DFT results

With GGA-PBEsol, we obtain for monoclinic HfZrO<sub>4</sub> (Pc, No. 7) an atomic volume of 12 Å³/atom.

Calculations on trigonal TaSiC<sub>2</sub> (P3m1, No. 156) (biaxially strained by +1% in the (0001) plane) with PET-OMAD-S (machine-learned potential) yield an atomic volume of 12 Å³/atom.

With GGA-PBE, we obtain for SbGaS2Te (Imm2) (remark: doubtful: the gap is so narrow that the bands may be crossed or inverted) a calculated bandgap energy of 0.1 eV.

Calculations on tetragonal Ga<sub>4</sub>PAs<sub>3</sub> (P-4m2, No. 115) with GGA-PBEsol yield an atomic volume of 22 Å³/atom.

With r²SCAN, we obtain for hexagonal Ni<sub>2</sub>CrGaO<sub>5</sub> (P6<sub>3</sub>/mmc, No. 194) a net magnetization of 0.0 μ_B/atom.

Calculations on rhombohedral GeSnN<sub>2</sub> (R-3m, No. 166) with GGA-PBE yield an elastic stiffness constant C<sub>44</sub> of 54.05 GPa, a ν<sub>VRH</sub> of 0.292, a polycrystalline P-wave velocity of 5.794 km/s, a S-wave velocity of the polycrystalline material of 3.140 km/s and a Debye temperature Θ<sub>D</sub> from the average sound velocity of 440.6 K.

Calculations on rhombohedral AgGaOS (R3m, No. 160) with GGA-PBE (remark: doubtful: it includes the strain energy of another functional's geometry) yield a ΔE<sub>f</sub> of -0.5 eV/atom.

With GGA-PBE, we obtain for rhombohedral Ga<sub>5</sub>PAs<sub>4</sub> (R3m, No. 160) (biaxially strained by +0.5% in the (0001) plane) an atomic volume of 23 Å³/atom.